Calculated properties

K<sub>2</sub>LiVO<sub>4</sub> (space group C2/m) was studied in r2SCAN meta-GGA, where its calculated density equals 2.77 g/cc, its energy relative to competing phases equals -28 meV atom⁻¹ and its cohesive energy per atom equals 4.86 eV atom⁻¹. perovskite CsCdF3 was studied in DFT (PBE), where its calculated density equals 5.31 g/cc, its energy relative to competing phases equals -29 meV atom⁻¹ and its cohesive energy per atom equals 3.43 eV atom⁻¹. Experiment gives it a density of 5.639 g/cm³ (perovskite (cubic), 298 K, X-ray). Within r2SCAN+rVV10, γ-CsSnBr<sub>3</sub> is found to have a calculated density of 4.30 g/cc, an energy relative to competing phases of 0 meV atom⁻¹ and a cohesive energy per atom of 3.09 eV atom⁻¹. Within r2SCAN+rVV10, FeClF<sub>2</sub> (space group P42<sub>1</sub>2) is found to have a calculated density of 3.23 g/cc, an energy relative to competing phases of 55 meV atom⁻¹ and a cohesive energy per atom of 4.09 eV atom⁻¹. Within r2SCAN meta-GGA, AcNbO4 (space group I41/a) is found to have a calculated density of 6.94 g/cc, an energy relative to competing phases of -105 meV atom⁻¹ and a cohesive energy per atom of 6.98 eV atom⁻¹. Within r2SCAN+U, Sr3FeO5 (space group Immm) is found to have a calculated density of 5.15 g/cc, an energy relative to competing phases of 87 meV atom⁻¹ and a Fermi-level density of states of 0.30 per eV per atom. Within r2SCAN meta-GGA, Na<sub>8</sub>Ta<sub>2</sub>S<sub>9</sub> (space group P-1) is found to have a calculated density of 2.71 g/cc, an energy relative to competing phases of 46 meV atom⁻¹ and a cohesive energy per atom of 3.99 eV atom⁻¹. Pt<sub>2</sub>RhSi (space group P4/mmm) (no spin) was studied in r2SCAN meta-GGA, where its calculated density equals 15.37 g/cc, its cohesive energy per atom equals 5.76 eV atom⁻¹ and its Fermi-level density of states equals 0.54 per eV per atom. Within DFT (PBE), PuZr2Si2Sb2 (space group I4/mmm) is found to have a calculated density of 7.88 g/cc, an energy relative to competing phases of 120 meV atom⁻¹, a cohesive energy per atom of 4.96 eV atom⁻¹ and a Fermi-level density of states of 0.81 per eV per atom. A15 V<sub>3</sub>As (space group Pm-3n) was studied in DFT (PBE), where its calculated density equals 7.15 g/cc, its energy relative to competing phases equals -136 meV atom⁻¹, its cohesive energy per atom equals 5.23 eV atom⁻¹ and its Fermi-level density of states equals 0.45 per eV per atom. YCu<sub>3</sub>Al<sub>4</sub>O<sub>12</sub> (space group Im-3) was studied in r2SCAN meta-GGA, where its calculated density equals 5.36 g/cc and its cohesive energy per atom equals 5.61 eV atom⁻¹. 1T-MnS<sub>2</sub> was studied in r2SCAN meta-GGA, where its calculated density equals 3.38 g/cc, its energy relative to competing phases equals -35 meV atom⁻¹ and its cohesive energy per atom equals 3.83 eV atom⁻¹. As measured, MnS2 (Pa-3) has a density of 3.46 g/cm³. NiF<sub>2</sub> (space group P-31m) was studied in r2SCAN+rVV10, where its calculated density equals 5.03 g/cc and its cohesive energy per atom equals 4.48 eV atom⁻¹. Experiment gives NiF2 (P42/mnm) a cohesive energy of 4.26 eV per atom (heats of formation). Experiment gives NiF2 (tetragonal, P42/mnm) a density of 4.7 g/cm³. Within DFT (PBE), Zr7B10S2 (space group P-6m2) is found to have a calculated density of 6.03 g/cc, an energy relative to competing phases of 21 meV atom⁻¹, a cohesive energy per atom of 7.03 eV atom⁻¹ and a Fermi-level density of states of 0.12 per eV per atom. GdRh<sub>3</sub> (space group R-3m) was studied in r2SCAN meta-GGA, where its calculated density equals 11.20 g/cc, its energy relative to competing phases equals -6 meV atom⁻¹, its cohesive energy per atom equals 5.64 eV atom⁻¹ and its Fermi-level density of states equals 0.92 per eV per atom. Within r2SCAN+rVV10, Tl2Hg3O4 (space group C2/c) is found to have a calculated density of 10.46 g/cc, an energy relative to competing phases of 65 meV atom⁻¹ and a cohesive energy per atom of 2.54 eV atom⁻¹. Within r2SCAN meta-GGA, (S<sub>4</sub>)(PF<sub>6</sub>)<sub>2</sub> (space group P-1) is found to have a calculated density of 2.34 g/cc, an energy relative to competing phases of 5 meV atom⁻¹ and a cohesive energy per atom of 3.72 eV atom⁻¹. Within r2SCAN meta-GGA, La<sub>2</sub>Ni<sub>3</sub>Th<sub>2</sub>O<sub>10</sub> (space group I4/mmm) is found to have a calculated density of 8.75 g/cc, an energy relative to competing phases of 206 meV atom⁻¹ and a cohesive energy per atom of 6.42 eV atom⁻¹. Na<sub>2</sub>PbSnO<sub>4</sub> (space group P2/c) was studied in r2SCAN meta-GGA, where its calculated density equals 6.40 g/cc, its energy relative to competing phases equals 128 meV atom⁻¹ and its cohesive energy per atom equals 4.08 eV atom⁻¹. ordered HgI<sub>0.5</sub>Br<sub>0.5</sub> (space group I4mm) was studied in r2SCAN+rVV10, where its calculated density equals 7.74 g/cc, its energy relative to competing phases equals 4 meV atom⁻¹ and its cohesive energy per atom equals 1.49 eV atom⁻¹. Cs<sub>3</sub>Au<sub>2</sub>I (space group Cmmm) was studied in r2SCAN+rVV10, where its calculated density equals 6.28 g/cc and its cohesive energy per atom equals 2.69 eV atom⁻¹. Li3TlTiSe4 (space group P-43m) was studied in r2SCAN+rVV10, where its calculated density equals 3.88 g/cc, its energy relative to competing phases equals 67 meV atom⁻¹ and its cohesive energy per atom equals 3.71 eV atom⁻¹. WBeB4 (space group P-6m2) was studied in r2SCAN meta-GGA, where its calculated density equals 8.15 g/cc, its energy relative to competing phases equals 170 meV atom⁻¹, its cohesive energy per atom equals 6.16 eV atom⁻¹ and its Fermi-level density of states equals 0.06 per eV per atom. Within r2SCAN+U, FrFe<sub>2</sub>F<sub>7</sub> (space group P4/mmm) is found to have a calculated density of 4.82 g/cc and an energy relative to competing phases of 5 meV atom⁻¹.